Calculated properties

Q: What does PBE0-D3(BJ)/SMD//B3LYP-D4 with no outer waters give for the aqueous conversion of [Cd(NH2OH)2(H2O)5]²⁺ (distorted pentagonal bipyramidal, singlet, ligand bound by 1 O on N and 1 amine N, protonated at O on N and amine N) to [Cd(NH2OH)2(H2O)3]²⁺ (trigonal bipyramidal, singlet, ligand bound by 2 amine N, protonated at O on N ×2) (balanced by liquid water; ligand, in any protonation state: hydroxylamine) (remark: not checked against measurements)?
A: The standard Gibbs free energy change at 25 °C is -3.1 kJ/mol.

Task: estimate the PBE0-D3(BJ)/SMD//B3LYP-D4 with no outer waters result for the aqueous conversion of [Cu(NCS)(H2O)3] (distorted tetrahedral, singlet, ligand bound by 1 N) to [Cu(NCS)(H2O)2] (T-shaped, singlet, ligand bound by 1 N) (balanced by liquid water; ligand, in any protonation state: thiocyanate) (remark: not checked against measurements).
Answer: standard Gibbs free energy change at 25 °C -11.5 kJ/mol